Computed values

r2SCAN meta-GGA run on In segregant at the Ta-terminated Mo(110)/WC-type TaN(0001) coincidence interface, solute coverage 1 atom per 1.05 nm², 15:14 coincidence cell, 0.4° rotation, TaN strained 1.4% and -0.7% (remark: not checked against measurements; an idealized interface, with no sites tried inside the TaN) finished: impurity segregation energy from substitutional solution in bulk molybdenum, energetically most favourable site (negative if bound) = -0.40 eV
RPBE run on interfacial V at coincident Mo(001)/TiN(001), solute coverage 1 atom per 0.79 nm², 8:9 coincidence cell, 45° rotation, TiN strained -0.7% and -0.7% (remark: not checked against measurements; an idealized interface, with no sites tried inside the TiN) finished: impurity segregation energy from substitutional solution in bulk molybdenum, energetically most favourable site (negative if bound) = -0.16 eV
r2SCAN meta-GGA run on Au at the [001] Σ13 (510) symmetric tilt grain boundary in bcc Mo, solute swapped for a Mo atom 1.3 Å from the plane of the boundary, one per 0.76 nm² of boundary area (remark: this method missed its lab check) finished: ΔE_seg (bulk Mo substitutional reference, negative = exothermic segregation) = -0.81 eV
r2SCAN meta-GGA run on S at the coincidence interface of Mo(110) with N-terminated wurtzite AlN(000-1), substituting on the most compressed Mo site, one solute atom per 0.84 nm², matched at 6:5 surface cells, rotated by 19.5°, AlN strained by 1.4% and -0.6% (remark: not checked against measurements; an idealized interface, with no sites tried inside the AlN) finished: ΔE_seg (bulk Mo substitutional reference, negative = exothermic segregation) = -1.91 eV